CH3O adsorbed on Ir(211) precovered with 1.6 (MeCp) per nm² (1.82 nm² cell) was studied in rev-vdW-DF2, where its shortest adsorbate-to-substrate O–Ir bond distance equals 2.10 Å, its d(C–H) in the adsorbate equals 1.10 Å and its d(C–O) in the adsorbate equals 1.44 Å. gaseous IrCp(py) (name: (cyclopentadienyl)(pyridine)iridium) was studied in G0W0@ωB97X-D3(BJ)//ωB97X-D3(BJ) (remark: not checked against measurements), where its binding energy of occupied level 1 counted down from the HOMO, degenerate levels counted once equals 7.4 eV, its binding energy of occupied level 2 counted down from the HOMO, degenerate levels counted once equals 8.3 eV, its binding energy of occupied level 3 counted down from the HOMO, degenerate levels counted once equals 8.9 eV, its binding energy of occupied level 4 counted down from the HOMO, degenerate levels counted once equals 8.9 eV, its binding energy of occupied level 5 counted down from the HOMO, degenerate levels counted once equals 9.8 eV and its binding energy of occupied level 6 counted down from the HOMO, degenerate levels counted once equals 9.8 eV. Within LAK on r2SCAN geometries, an O atom (bonded to 3 In and 1 Ga; 2.89 Å from the defect) at interstitial H (charge +1; as a hydroxyl; nearest metals Ga at 2.6 Å, In at 2.7 Å, In at 2.8 Å, In at 2.8 Å and Ga at 3.1 Å) in amorphous indium-gallium oxide (2:1 In:Ga) (remark: such values missed their lab check; a learned potential made the glass; the sign means little, as η is near 1) is found to have a nuclear quadrupole coupling constant C_Q of ¹⁷O of 2.22 MHz. The reaction BH3(g) → BH2* + H* (dissociative adsorption) at the two atoms of one dimer (bare Si and bare Si) on 3C-SiC(001) (2×1), H-covered apart from the site (1.52 nm² simulation cell) was studied in r2SCAN+rVV10 (remark: not checked against measurements), where its adsorption energy before reaction, E(adsorbed) − E(separated) equals -1.82 eV and its reaction energy ΔE, separated reactants → product equals -3.58 eV.